Calculated properties

## clean Y2O3(111) slab with the bixbyite structure, ligand transfer O* + BF3 → O-BF2* + F*, which hands F to a top Y atom (originally bonded to 5 O), 1.94 nm² cell
r2SCAN+rVV10 results
F-Y separation at the saddle point (bond formed in the reaction): 3.30 angstrom
B-O separation at the saddle point (bond formed in the reaction): 1.36 angstrom
B-F separation at the saddle point (bond broken in the reaction): 2.06 angstrom
minimum possible magnitude of the TS imaginary frequency: 190 1/cm